formula, symmetry, case, method, remark, energy of substitution [eV]
ordered Al0.25Ga0.75P, "P-43m, #215", "Ni atom occupying a Ga lattice site (NiGa), site fraction 1/12", r2SCAN+rVV10, -, 1.91
Nb3In, "Pm-3n, #223", "Sn atom occupying an In lattice site (SnIn), site fraction 1/8", PET-OMAD-S (machine-learned potential), -, -0.83
indium(III) fluoride, "R-3c, #167", "Sn atom occupying an In lattice site (SnIn), site fraction 1/8", GGA-PBEsol, -, 1.03
Mg2AlNbO6, R3, "Ge substituting for Al, 1 in 4", PET-OMat-S (machine-learned potential), -, 4.01
GaAl2N3, "P3m1, #156", "In atom occupying a Ga lattice site (InGa) (site 2 of 2), site fraction 1/8", GGA-PBE, -, 1.85
TaNbN, "P31m, #157", "S atom occupying a N lattice site (SN) (site 1 of 2), site fraction 1/9", DFT-LDA, doubtful: it includes the strain energy of another functional's geometry, 3.21
InGaO3, "R32, #155", "N atom occupying an O lattice site (NO) (next to 2 Ga), site fraction 1/24", PBEsol+D3(BJ), doubtful: it includes the strain energy of another functional's geometry, 4.39
In2GaAl3N6, "P31m, #157", "Zn atom occupying an In lattice site (ZnIn), site fraction 1/6", GGA-PBE, -, 0.90
Ti3Si3N8, "P-6, #174", "Sb atom occupying a Ti lattice site (SbTi), site fraction 1/6", GGA-PBEsol, -, 5.76
calcium lanthanum sulfide, "I-42d, #122", "Na atom occupying a Ca lattice site (NaCa), site fraction 1/4", r²SCAN, -, 3.43
MnHg2S3, "I-4m2, #119", "Tl atom occupying a Hg lattice site (TlHg), site fraction 1/8", SevenNet-0 (machine-learned potential), -, -0.12
Li2F, "P-3m1, #164", "B atom occupying a F lattice site (BF), site fraction 1/9", GGA-PBE, -, 7.51
zinc-blende aluminium phosphide, -, "Hg atom occupying an Al lattice site (HgAl), site fraction 1/16", DFT-LDA, doubtful: it includes the strain energy of another functional's geometry, 2.45
MgZnSn2O6, "R3, #146", "In atom occupying a Sn lattice site (InSn) (site 2 of 2), site fraction 1/8", GGA-PBE, -, 2.14
RuIrPtNiAl4, "Pmmm, #47", "Ag atom occupying a Pt lattice site (AgPt), site fraction 1/4", GGA-PBEsol, -, 1.99
α-silicon nitride, -, "Al atom occupying a Si lattice site (AlSi) (site 2 of 2), site fraction 1/12", PET-OMat-S (machine-learned potential), -, 0.78